{"compound": "tetragonal Ra2ZrO4 (radium zirconium oxide)", "space_group": "I4/mmm", "system": "(100) facet, 10.5 Å thin film", "method": "PET-MAD-S 1.6 (machine-learned potential)", "γ_surf [J m⁻²]": 0.93}
{"compound": "WCr2", "space_group": "P63/mmc", "method": "PET-OMat-S (machine-learned potential)", "elastic stiffness coefficient c44 [GPa]": 40.61, "Hill-averaged Poisson ratio": 0.391, "longitudinal wave speed c_L in a polycrystal [km s⁻¹]": 5.095, "shear sound speed (polycrystalline) [km s⁻¹]": 2.152, "Debye temperature Θ_D from the average sound velocity [K]": 307.0}
{"compound": "orthorhombic Ba2ZnAl2 intermetallic", "space_group": "Immm", "system": "(010) facet, 10.3 Å thin film", "method": "HISS+SOC", "work function φ [eV]": 3.35}
{"compound": "Ge7Si", "space_group": "P21/m", "system": "Al substituting for Si, 1 in 4", "method": "GFN1-xTB (tight binding)", "calculated electronic gap between occupied and empty levels [eV]": 0.000}
{"compound": "monoclinic Ta7Se12 (tantalum selenide)", "space_group": "C2/m", "method": "HISS", "mean density of states in a window of roughly ±0.4 eV centred on E_F [states/eV per atom]": 0.319}
{"compound": "trigonal lanthanum lutetium oxide(11-20) surface", "space_group": "P3m1", "system": "3.7 Å thin film", "method": "HSE06@PBE", "VBM depth below vacuum [eV]": 5.75}
{"compound": "Yb2OS2", "space_group": "P21/c", "system": "(010) surface, 6.7 Å film", "method": "hybrid DFT (HSE06)", "remark": "4f levels left out", "electron affinity [eV]": 3.25}
{"compound": "LaPt2Ga", "space_group": "P63/mmc", "method": "PET-OMAD-S (machine-learned potential)", "volume [A^3/atom]": 20.5}
{"compound": "monoclinic Hf2VS4Te2", "space_group": "C2/m", "method": "r²SCAN+D3(BJ)", "mean density of states in a window of roughly ±0.4 eV centred on E_F [states/eV per atom]": 0.330, "spin polarization around the Fermi energy [%]": 61.02, "largest on-site spin moment [μ_B]": 1.582}
{"compound": "Au3CuIn", "space_group": "Pmmn", "method": "hybrid DFT (HSE06)", "calculated electronic band gap [eV]": 0.00}
{"compound": "orthorhombic InGaSb2 (indium gallium antimonide)", "space_group": "C222", "system": "substitutional zinc on the indium site (Zn_In) (site 2 of 2), substitution level 1/9", "method": "DFT (r2SCAN)", "lattice parameter a [Å]": 3.175, "lattice parameter b [Å]": 23.91, "lattice parameter c [Å]": 7.994, "average bond length at the dopant site (6 nearest neighbors) [Å]": 2.910, "atomic volume change ΔΩ/Ω_0 [%]": -1.205}
{"compound": "trigonal TiNbCAs(11-20) surface", "space_group": "P-3m1", "system": "8.1 Å thin film", "method": "MS0", "work function φ [eV]": 4.13}